Calculated properties

Formula  Symmetry  Method  Result
LiHfPtGa  F-43m  DFT-HSE06  density 12.20 g/cm³; mean distance to the nearest neighbour 2.710 Å; lattice constant a 6.259 Å; mean distance from the Hf site to its 8 nearest neighbours 2.710 Å
LiScInAl  Pmmm  DFT-PBEsol  density of states within about 0.2 eV of the Fermi level 0.386 states/eV per atom; mean Fermi velocity 6.130 10⁵ m/s